Calculated properties

GW (G₀W₀@r2SCAN) gives Al3PAs2 (I-4m2) (at the lattice parameters of Ga3PAs2) a calculated band gap of 2.27 eV.

HSE06 gives CdMgZn3O5 (P1) (+2.4% [010] uniaxial strain) a calculated band gap of 2.42 eV.

HSE06 predicts that Zn2Cd4Se3Te3 (Cm) has a calculated band gap of 1.40 eV.

HSE06+D3 gives C10H10Br6IN2P (C2/m) (at 3 GPa) a calculated band gap of 1.37 eV.

r2SCAN gives ordered Hf1.5Ti0.5Ni3 (Amm2) a calculated band gap of 0.00 eV.

r2SCAN predicts that Co2Rh2NiAg (Amm2) (on the lattice of Co2Cu2NiAg) has a calculated band gap of 0.00 eV.

HISS gives LuAgP2 (P4/nmm) (at the lattice parameters of LuCuP2) a calculated band gap of 0.00 eV.

vdW-DF3-opt2 predicts that Rb2NbBr2I4 (I4/mmm) has a calculated band gap of 0.00 eV.

HSE06 gives Ti4ZrFe5 (P4/mmm) a calculated band gap of 0.00 eV.

HSE06 predicts that NbVMo4 (P21/m) (under biaxial strain of +2.4% in the (001) plane) has a calculated band gap of 0.00 eV.

HSE06 gives RbCrTeO6 (P312) a calculated band gap of 2.46 eV.

PBEsol+SOC gives Pd6CoAl2 (Fmmm) (remark: not the ground state) a calculated band gap of 0.00 eV.

r2SCAN predicts that V2Mn4GeSi (P4/mmm) (P4/mmm site ordering, fraction of unlike pairs = 100%) (remark: doubtful) has a calculated band gap of 0.00 eV.

HSE06 predicts that TaCoIr (Cmcm) (at the lattice parameters of TaCoNi) has a calculated band gap of 0.00 eV.

mTASK gives Ta3ReS6Se2 (Imm2) (under biaxial strain of +1.5% in the (010) plane) a calculated band gap of 0.00 eV.

HSE06+D3 gives Zn3SiS2F6 (P-3m1) a calculated band gap of 4.75 eV.